Calculated properties

Compound & Symmetry & Case & Theory & Remark & Result \\
\hline
N-Si2 dangling bond near the polar GaN/Si3N4 interfaces & - & 2.7 Å into the amorphous Si3N4 from interface 1, the Ga face, (0001), of GaN against Si3N4, total charge 0, reaction: N-H + H′2 → N-H′ + HH′ & r2SCAN+rVV10 + transition-state theory with a kT/h prefactor & one path at one site in one model; only one step of a longer route, starting from an intermediate; not checked against measurements & log10 of the zero-point-corrected forward rate per second (at 125 °C) -2.5; log10 of the zero-point-corrected forward rate per second (at 400 °C) 4.0; log10 of the zero-point-corrected reverse rate per second (at 125 °C) -2.5; log10 of the zero-point-corrected reverse rate per second (at 400 °C) 4.1 \\
(001) facet of SnF4 & - & ligand transfer F* + GeCl4 → Cl* + GeFCl3, which hands Cl to a top Sn atom (originally bonded to 6 F), surface unit cell of 1.65 nm² & ωB97M-V//r2SCAN+rVV10 & r2SCAN+rVV10 missed its lab check on barriers & activation barrier (from the adsorbed state) 1.00 eV; transition-state energy (relative to the separated reactants) 0.59 eV; reverse barrier (from the adsorbed products) 1.39 eV; overall barrier (largest rise from any state to a later one, desorption included) 1.00 eV \\
reactant complex of the gas-phase oxidative addition Ru(acac)2(CO) + HI → RuH(acac)2I(CO) & - & singlet; acac: acetylacetonate & r2SCAN-D4//ωB97X-D3(BJ) & not checked against measurements & enthalpy at 298 K relative to the separated reactants -53.6 kJ/mol \\
polar Pca2₁ Hf0.5Zr0.5O2 containing Be on 3.12% of cation sites together with compensating O-site vacancies on 1.56% of O sites & - & biaxially strained (-2%) (001) film, single Zr16Hf15BeO63 SQS, coherent polarization reversal, O-crossing path through Pbcm (cation planes traversed) & PBEsol & the same calculation in r2SCAN+rVV10 missed its lab check; real films switch at far lower fields & intrinsic coercive field from the path's steepest slope (forward) 17.6 MV/cm; intrinsic coercive field from the path's steepest slope (backward) 17.9 MV/cm \\
individual Pd adatom at the Ag(111) B-step with triangular microfacets & - & - & PBEsol & - & energy at the step's foot relative to the terrace -0.830 eV \\
clean (100) surface of germanium with p(2×2) ordering of buckled dimers & - & C atom (in C2H5; bonded to 2 H and C, and to Ge of the surface; one of 2 alike) of the adsorbed product of the step ZnEt* → Zn* + Et* (earlier: ZnEt2 dissociates at its bond to Et), areal coverage of 0.78 per square nanometer & HSE06 ΔSCF on r2SCAN+rVV10 geometries & not checked against measurements; the product may have lower forms & core-level C 1s binding-energy shift (relative to C bonded to 3 H and C in gaseous ZnEt2) -1.66 eV \\
monoclinic ZrO2 & P21/c & Si on Zr's site next to Y on Zr's site, charge 0, spin 1/2, about C1 symmetry, nucleus: Zr with 7 O at 2.03 to 2.28 Å, 4.24 Å from the atom with the most spin & DD-PBE0 on HSE06 geometries & a lower, rearranged state exists & quadrupole coupling eQVzz/h of ⁹¹Zr 25.3 MHz; net spin on the atom (in its Voronoi cell) 0.010 electrons \\
oxygen vacancy in amorphous In–Ga–Zn–O (In:Ga:Zn = 1:1:2) & - & per-site values, averaged & HSE06 (relaxed in HSE06) + transition-state theory with r2SCAN prefactors & a learned potential made the glass; not checked against measurements & log10 of the lowest-barrier hop's rate per second (charge +2, the vacancy moves, at 100 °C) 4.2 \\
α-quartz germanium(IV) oxide & - & yttrium replacing germanium, charge state +1, total spin 1, approximate point group C1 & HSE06 & a lower, rearranged state exists; the ground state is unsure & net spin on all the Ge atoms -0.01 electrons; net spin on all the O atoms 2.02 electrons; net spin on all the Y atoms -0.01 electrons \\
h-boron nitride & P63/mmc, No. 194 & silicon replacing boron paired with oxygen replacing nitrogen, at the measured lattice, charge -1, spin 1/2, about C1 symmetry, nucleus: B with 3 N at 1.52 to 1.53 Å, 2.16 Å from the atom with the most spin & HSE06 & this charge is never the stable one & quadrupole coupling eQVzz/h of ¹¹B 0.53 MHz; field-gradient asymmetry η 0.16; net spin on the atom (in its Voronoi cell) 0.128 electrons; net s spin on the atom (in its PAW sphere) 0.014 electrons; net p spin on the atom (in its PAW sphere) 0.058 electrons \\
bixbyite In2O3 & Ia-3 & interstitial N, net spin 1 μB at charge +2 and 2 μB at charge +1 & HSE06 & - & transition level above valence band (+2/+1) 2.11 eV; transition level below conduction band (+2/+1) 0.50 eV \\
ZnSnO3 in the amorphous state & - & reaction Zn-O + H2O → Zn-OH + H-O of one molecule with one Zn-O bond, local environment of one typical 2.06 Å bond: 4 O around the attacked Zn, 3 Zn and 1 Sn around the departing O, with angles of 86°, 109° and 118° to the bond at the latter & transition-state theory on r2SCAN+rVV10 & not checked against measurements; a learned potential made the glass; other bonds change too; the search is unsure in glasses with a metal; includes the molecule's move from another atom, where it may react more easily; no tunnelling or back reaction & log10 of the rate constant in s⁻¹ (once the molecule is beside the bond, 400 °C) 11.0; log10 of the rate constant in s⁻¹ (once the molecule is beside the bond, 900 °C) 12.0 \\
amorphous ternary oxide containing gallium and zinc in a mole ratio of 1 to 2 & - & O atom (bonded to 4 Zn; 3.95 Å from the defect) at an O vacancy (charge 0; the missing O was bonded to 1 Ga and 3 Zn; nearest metals Ga at 1.4 Å, Zn at 2.0 Å, Zn at 2.4 Å, Zn at 2.5 Å and Ga at 3.4 Å) & LAK on r2SCAN geometries & such values missed their lab check; a learned potential made the glass; includes a lasting rearrangement of the glass & quadrupole coupling C_Q of ¹⁷O -1.98 MHz \\
rhombohedral lanthanum aluminium oxide & - & Cr_{i} diffusion, path: the lowest for long-range travel, charge +2 & PBEsol & rough, as the host's stress is far from linear; a rival form or path lies close; the supercell may bias an open shell's anisotropy; not checked against measurements & lowest principal value of the saddle's elastic dipole less the ground state's orientation average (positive if it expands the crystal) -9.2 eV; middle principal value of the saddle's elastic dipole less the ground state's orientation average (positive if it expands the crystal) -6.0 eV; highest principal value of the saddle's elastic dipole less the ground state's orientation average (positive if it expands the crystal) 31.2 eV \\
gaseous IrF2Cl & - & name: chlorodifluoroiridium & G0W0@ωB97X-D3(BJ)//ωB97X-D3(BJ) & not checked against measurements & binding energy of occupied level 19 (counted from the highest, with levels of like energy grouped) 17.4 eV; binding energy of occupied level 20 (counted from the highest, with levels of like energy grouped) 18.0 eV; binding energy of occupied level 21 (counted from the highest, with levels of like energy grouped) 18.4 eV; binding energy of occupied level 22 (counted from the highest, with levels of like energy grouped) 25.6 eV; binding energy of occupied level 23 (counted from the highest, with levels of like energy grouped) 36.6 eV; binding energy of occupied level 24 (counted from the highest, with levels of like energy grouped) 37.3 eV \\
bare Pd(111) surface & - & Si atom (in C3H9Si; bonded to 3 C, and to Pd of the surface) of reacted SiHMe3 (split into C3H9Si (on Pd) and H (on Pd)), areal coverage of 0.95 per square nanometer & r2SCAN ΔSCF on r2SCAN+rVV10 geometries & its lab check passed, but had no case like this; other products may be lower & core-level Si 2p3/2 binding energy (from the Fermi level, calibrated to one measured line) 99.14 eV \\